DFT results

When AgCuCoSn (Pmm2, #25) is calculated with PBEsol, the electronic density of states near the Fermi level (within about 0.2 eV) is 0.460 states/eV per atom.
We ran HSE06 on GeHfO4 (Cmmm, #65) and found that its theoretical minimum direct band gap is 3.127 eV.